Calculated properties

We ran r²SCAN+rVV10 with HSE06 band edges on the cubic SrTiO₃(100)/cubic GaP(100) interface, fit 2 and found that its valence band step from GaP to SrTiO₃ is -2.06 eV and its conduction band step from GaP to SrTiO₃ is -0.940 eV.
We ran r2SCAN on monoclinic O12 Pd1 Sn5 in P2/m, No. 10 and found that its cell volume per atom is 12 Å^3/atom.
When the graphite/1L-MoTe₂ contact is calculated with r²SCAN+rVV10, the work of adhesion W_adh for rigid separation is 0.319 J m⁻², the interfacial spacing is 3.68 angstrom, the contact work function is 4.30 eV and the VL shift on addition of the two-dimensional layer is 0.284 eV.
When orthorhombic Be2 Ni2 Os1 Pa1 (221) in Cmmm, No. 65 (non-spin-polarized) is calculated with LDA, the work function is 4.4 eV.